DFT results

Y4Mg5Zr in P4/mmm by DFT-r2SCAN -> V/N 27 Å³ per atom